Be3ZnSe4 [P-43m], at 8 GPa | PBEsol | average volume per atom: 16.7 Å³/atom